DFT results

Li₂Tm₃PS₄ in R3m, #160 (temperature: 300) was studied in Boltzmann equation in PET-OMat, on a structure that the potential relaxed and DFT didn't, where its wave-like tunneling fraction of κ_L at 300 K from the Boltzmann transport equation with a machine learning potential equals 3 %, its four-phonon scattering fraction for heat-carrying phonons at 300 K (BTE, MLIP) equals 8 % and its cutoff MFP giving half of the total lattice thermal conductivity at 300 K by the BTE with a machine-learned force field equals 39.5 nm.
Within Boltzmann equation in PET-MAD, on a structure that the potential relaxed and DFT didn't, perovskite NaSbO₃ (temperature: 300) is found to have a wave-like tunneling fraction of κ_L at 300 K from the Boltzmann transport equation with a machine learning potential of 7 %, a four-phonon scattering fraction for heat-carrying phonons at 300 K (BTE, MLIP) of 12 % and a cutoff MFP giving half of the total lattice thermal conductivity at 300 K by the BTE with a machine-learned force field of 25.2 nm.
Within Boltzmann equation in PET-OMAD, on a structure that the potential relaxed and DFT didn't, MgI₂ in Pbcn, #60 (temperature: 300) is found to have a wave-like tunneling fraction of κ_L at 300 K from the Boltzmann transport equation with a machine learning potential of 16 %, a four-phonon scattering fraction for heat-carrying phonons at 300 K (BTE, MLIP) of 17 % and a cutoff MFP giving half of the total lattice thermal conductivity at 300 K by the BTE with a machine-learned force field of 8.5 nm.
AgZn₂AlTe₄ in Pmn2₁, #31 (temperature: 300) was studied in Boltzmann equation in PET-MAD, on a structure that the potential relaxed and DFT didn't, where its wave-like tunneling fraction of κ_L at 300 K from the Boltzmann transport equation with a machine learning potential equals 2 %, its four-phonon scattering fraction for heat-carrying phonons at 300 K (BTE, MLIP) equals 20 % and its cutoff MFP giving half of the total lattice thermal conductivity at 300 K by the BTE with a machine-learned force field equals 184.9 nm.
NaInSnO₄ in Pnma, #62 (temperature: 300) was studied in Boltzmann equation in PET-MAD, on a structure that the potential relaxed and DFT didn't, where its wave-like tunneling fraction of κ_L at 300 K from the Boltzmann transport equation with a machine learning potential equals 7 %, its four-phonon scattering fraction for heat-carrying phonons at 300 K (BTE, MLIP) equals 12 % and its cutoff MFP giving half of the total lattice thermal conductivity at 300 K by the BTE with a machine-learned force field equals 19.4 nm.
Within Boltzmann equation in PET-MAD, on a structure that the potential relaxed and DFT didn't, Li₂ZnMo₂N₄ in R-3m, #166 (temperature: 300) is found to have a wave-like tunneling fraction of κ_L at 300 K from the Boltzmann transport equation with a machine learning potential of 1 %, a four-phonon scattering fraction for heat-carrying phonons at 300 K (BTE, MLIP) of 10 %, a cutoff MFP giving half of the total lattice thermal conductivity at 300 K by the BTE with a machine-learned force field of 23.8 nm, a MLIP lattice thermal conductivity in the a direction at 300 K from the phonon BTE of 30.46 W m⁻¹ K⁻¹, a phononic thermal conductivity κ_ph parallel to the crystallographic b axis at 300 K from the BTE with a machine learning potential (MLP) of 30.46 W m⁻¹ K⁻¹ and a c-axis lattice thermal conductivity at 300 K from the Boltzmann transport equation with a machine-learned potential of 2.49 W m⁻¹ K⁻¹.
RbNaAgSb in P2₁/m, #11 (temperature: 300) was studied in Boltzmann equation in PET-MAD, on a structure that the potential relaxed and DFT didn't, where its wave-like tunneling fraction of κ_L at 300 K from the Boltzmann transport equation with a machine learning potential equals 16 %, its four-phonon scattering fraction for heat-carrying phonons at 300 K (BTE, MLIP) equals 15 % and its cutoff MFP giving half of the total lattice thermal conductivity at 300 K by the BTE with a machine-learned force field equals 9.8 nm.
KCaBi in P4/nmm, #129 (temperature: 300) was studied in Boltzmann equation in PET-MAD, on a structure that the potential relaxed and DFT didn't, where its wave-like tunneling fraction of κ_L at 300 K from the Boltzmann transport equation with a machine learning potential equals 3 %, its four-phonon scattering fraction for heat-carrying phonons at 300 K (BTE, MLIP) equals 11 % and its cutoff MFP giving half of the total lattice thermal conductivity at 300 K by the BTE with a machine-learned force field equals 16.7 nm.
Li₃VO₄ in P-43m, #215 (temperature: 300) was studied in Boltzmann equation in PET-OMat, on a structure that the potential relaxed and DFT didn't, where its wave-like tunneling fraction of κ_L at 300 K from the Boltzmann transport equation with a machine learning potential equals 3 %, its four-phonon scattering fraction for heat-carrying phonons at 300 K (BTE, MLIP) equals 7 % and its cutoff MFP giving half of the total lattice thermal conductivity at 300 K by the BTE with a machine-learned force field equals 24.3 nm.
Within Boltzmann equation in PET-MAD, on a structure that the potential relaxed and DFT didn't, MgO₂ in Pnnm, #58 (temperature: 300) is found to have a wave-like tunneling fraction of κ_L at 300 K from the Boltzmann transport equation with a machine learning potential of 1 %, a four-phonon scattering fraction for heat-carrying phonons at 300 K (BTE, MLIP) of 8 % and a cutoff MFP giving half of the total lattice thermal conductivity at 300 K by the BTE with a machine-learned force field of 29.1 nm.
double perovskite Ba₂MgWO₆ in Fm-3m, #225 (temperature: 300) was studied in Boltzmann equation in PET-MAD, on a structure that the potential relaxed and DFT didn't, where its wave-like tunneling fraction of κ_L at 300 K from the Boltzmann transport equation with a machine learning potential equals 3 %, its four-phonon scattering fraction for heat-carrying phonons at 300 K (BTE, MLIP) equals 6 % and its cutoff MFP giving half of the total lattice thermal conductivity at 300 K by the BTE with a machine-learned force field equals 34.2 nm.
CaZnPF in R-3m, #166 (temperature: 300) was studied in Boltzmann equation in PET-MAD, on a structure that the potential relaxed and DFT didn't, where its wave-like tunneling fraction of κ_L at 300 K from the Boltzmann transport equation with a machine learning potential equals 5 %, its four-phonon scattering fraction for heat-carrying phonons at 300 K (BTE, MLIP) equals 7 % and its cutoff MFP giving half of the total lattice thermal conductivity at 300 K by the BTE with a machine-learned force field equals 25.0 nm.
In2Se3 in P31m (temperature: 300) was studied in Boltzmann equation in PET-MAD, on a structure that the potential relaxed and DFT didn't, where its wave-like tunneling fraction of κ_L at 300 K from the Boltzmann transport equation with a machine learning potential equals 10 %, its four-phonon scattering fraction for heat-carrying phonons at 300 K (BTE, MLIP) equals 22 % and its cutoff MFP giving half of the total lattice thermal conductivity at 300 K by the BTE with a machine-learned force field equals 27.7 nm.
Within Boltzmann equation in PET-MAD, on a structure that the potential relaxed and DFT didn't, IrSbS in Pmn2₁, #31 (temperature: 300) is found to have a wave-like tunneling fraction of κ_L at 300 K from the Boltzmann transport equation with a machine learning potential of 0.0 %, a four-phonon scattering fraction for heat-carrying phonons at 300 K (BTE, MLIP) of 4 % and a cutoff MFP giving half of the total lattice thermal conductivity at 300 K by the BTE with a machine-learned force field of 119.1 nm.
Within Boltzmann equation in PET-MAD, on a structure that the potential relaxed and DFT didn't, NaAuO₂ in C2/m, #12 (temperature: 300) is found to have a wave-like tunneling fraction of κ_L at 300 K from the Boltzmann transport equation with a machine learning potential of 1 %, a four-phonon scattering fraction for heat-carrying phonons at 300 K (BTE, MLIP) of 12 % and a cutoff MFP giving half of the total lattice thermal conductivity at 300 K by the BTE with a machine-learned force field of 36.1 nm.
BaSiB₂O₆ in R-3, #148 (temperature: 300) was studied in Boltzmann equation in PET-MAD, on a structure that the potential relaxed and DFT didn't, where its wave-like tunneling fraction of κ_L at 300 K from the Boltzmann transport equation with a machine learning potential equals 9 %, its four-phonon scattering fraction for heat-carrying phonons at 300 K (BTE, MLIP) equals 11 % and its cutoff MFP giving half of the total lattice thermal conductivity at 300 K by the BTE with a machine-learned force field equals 4.9 nm.